{"formula": "FeNi3Ge3As", "sg": "Pm", "case": "(101) surface", "xc": "r²SCAN", "surface formation energy [J/m²]": 1.35}
{"formula": "PbTiSe3", "sg": "Pnma, #62", "xc": "G0W0 with spin-orbit coupling", "calculated E_gap [eV]": 0.75}